[DFT (r2SCAN)] wurtz-stannite Cu2CdSiSe4, neutral Se vacancy: net magnetic moment of the vacancy supercell relative to the pristine supercell = 0.00 μ_B
[DFT (r2SCAN)] trigonal Zr3CN2 in P-3m1, neutral N vacancy: net magnetic moment of the vacancy supercell relative to the pristine supercell = 0.00 μ_B
[DFT (r2SCAN)] α-NaFeO2-type SrHfN2, neutral N vacancy: net magnetic moment of the vacancy supercell relative to the pristine supercell = 0.00 μ_B
[hybrid DFT (HSE06)] tetragonal CuHg2GaS4 in I-4, neutral S vacancy: net magnetic moment of the vacancy supercell relative to the pristine supercell = 0.00 μ_B
[DFT (r2SCAN)] trigonal Mn5Co6Ge in P-3m1, neutral Co vacancy: net magnetic moment of the vacancy supercell relative to the pristine supercell = 1.57 μ_B
[DFT (r2SCAN)] orthorhombic LaPdCd2 in Cmcm, neutral La vacancy: net magnetic moment of the vacancy supercell relative to the pristine supercell = 0.00 μ_B
[r²SCAN+rVV10] orthorhombic CuPdS2 in Pmna, neutral Pd vacancy: net magnetic moment of the vacancy supercell relative to the pristine supercell = 0.00 μ_B
[DFT (r2SCAN)] orthorhombic HfTi2O in Cmmm, neutral O vacancy: net magnetic moment of the vacancy supercell relative to the pristine supercell = 0.00 μ_B
[DFT (r2SCAN)] cubic SrNbO3, neutral O vacancy: net magnetic moment of the vacancy supercell relative to the pristine supercell = 2.15 μ_B
[DFT (r2SCAN)] ZnInAsSe in Pca21, neutral Se vacancy: net magnetic moment of the vacancy supercell relative to the pristine supercell = 0.00 μ_B
[DFT (r2SCAN)] tetragonal NbSiO4 in I41/amd, neutral Si vacancy: net magnetic moment of the vacancy supercell relative to the pristine supercell = 4 μ_B
[DFT (r2SCAN)] rhombohedral Ag2GeTeO6 in R3, neutral O vacancy: net magnetic moment of the vacancy supercell relative to the pristine supercell = 0.00 μ_B
[DFT (r2SCAN)] GaAlN2 in Pna21, neutral Al vacancy: net magnetic moment of the vacancy supercell relative to the pristine supercell = 3 μ_B
[B3LYP] sulvanite-type Cu3NbS4 in P-43m, neutral S vacancy: net magnetic moment of the vacancy supercell relative to the pristine supercell = 0.00 μ_B
[DFT (r2SCAN)] tetragonal Hf4TaN4 in I4/m, neutral N vacancy: net magnetic moment of the vacancy supercell relative to the pristine supercell = 0.00 μ_B
[DFT (r2SCAN)] orthorhombic barium orthoplumbate in Pbam, neutral Pb vacancy: net magnetic moment of the vacancy supercell relative to the pristine supercell = 0.00 μ_B
[DFT (r2SCAN)] MgZr4N5 in I4/m, neutral N vacancy: net magnetic moment of the vacancy supercell relative to the pristine supercell = 0.00 μ_B
[DFT (r2SCAN)] monoclinic Mg4SiS6 in Cc, neutral S vacancy: net magnetic moment of the vacancy supercell relative to the pristine supercell = 0.00 μ_B
[DFT (r2SCAN)] orthorhombic LaMg10Pd2 in Fmmm, neutral Pd vacancy: net magnetic moment of the vacancy supercell relative to the pristine supercell = 0.00 μ_B
[r²SCAN+rVV10] rhombohedral InSnTe in R-3m, neutral Te vacancy: net magnetic moment of the vacancy supercell relative to the pristine supercell = 0.00 μ_B
[r²SCAN+rVV10] rhombohedral Ag2Bi4Te7 in R-3m, neutral Bi vacancy: net magnetic moment of the vacancy supercell relative to the pristine supercell = 0.00 μ_B
[DFT (r2SCAN)] rhombohedral CaMgTi2O6 in R3, neutral O vacancy: net magnetic moment of the vacancy supercell relative to the pristine supercell = 0.00 μ_B
[DFT (r2SCAN)] Ag2MgSiS4 in Pc, neutral S vacancy: net magnetic moment of the vacancy supercell relative to the pristine supercell = 0.00 μ_B
[r²SCAN+rVV10] YAgTe2 in P-421m, neutral Te vacancy: net magnetic moment of the vacancy supercell relative to the pristine supercell = 0.00 μ_B
[r²SCAN+U] tetragonal SrCo2(AsO4)2 in I41cd, neutral O vacancy: net magnetic moment of the vacancy supercell relative to the pristine supercell = 0.00 μ_B
[DFT (r2SCAN)] orthorhombic Hg4SeS3 in Pmn21, neutral Hg vacancy: net magnetic moment of the vacancy supercell relative to the pristine supercell = 0.00 μ_B
[DFT (r2SCAN)] orthorhombic ScRhGe in Pnma, neutral Rh vacancy: net magnetic moment of the vacancy supercell relative to the pristine supercell = 0.00 μ_B
[r²SCAN+rVV10] rhombohedral ZnAlAsS in R3m, neutral Zn vacancy: net magnetic moment of the vacancy supercell relative to the pristine supercell = 0.00 μ_B
[r²SCAN+rVV10] wurtz-stannite Cu2HgSiS4, neutral S vacancy: net magnetic moment of the vacancy supercell relative to the pristine supercell = 0.00 μ_B
[r²SCAN+rVV10] monoclinic Zn2Si2As3P in C2, neutral Zn vacancy: net magnetic moment of the vacancy supercell relative to the pristine supercell = 0.00 μ_B
[DFT (r2SCAN)] kesterite CZTSe in I-4, neutral Se vacancy: net magnetic moment of the vacancy supercell relative to the pristine supercell = 0.00 μ_B
[r²SCAN+rVV10] CsAg3Se2 in C2/m, neutral Ag vacancy: net magnetic moment of the vacancy supercell relative to the pristine supercell = 0.00 μ_B